DFT results

At the SevenNet-l3i5 (machine-learned potential) level, GePtO$_4$ (I4$_1$md, tetragonal) shows a heat of formation of -1.0 eV per atom.
At the r2SCAN+rVV10 level, TiAs2O6F2 (P-3) (remark: doubtful: it includes the strain energy of another functional's geometry) shows a heat of formation of -2.1 eV per atom.
According to TPSS, Al$_4$In$_2$P$_3$Sb$_3$ (P3m1, trigonal) (remark: doubtful: it includes the strain energy of another functional's geometry) has a heat of formation of -0.2 eV per atom.
According to r²SCAN, In$_6$N$_2$P$_3$As (P3m1, trigonal) has a heat of formation of -0.1 eV per atom.
At the LDA level, Zn$_2$Mg$_2$Se$_3$Te (Pm, monoclinic) shows a heat of formation of -0.8 eV per atom.
At the r2SCAN+SOC level, Sn$_2$GeSi (P$\bar{6}$m2, hexagonal) shows a heat of formation of 0.1 eV per atom.
At the BEEF-vdW level, BeMgGe$_2$As$_4$ (I$\bar{4}$, tetragonal) shows a heat of formation of -0.2 eV per atom.
At the PET-OMAD-S+D3(BJ) (machine-learned potential) level, SnSi$_3$Ge$_2$N$_8$ (Pm, monoclinic) shows a heat of formation of -0.7 eV per atom.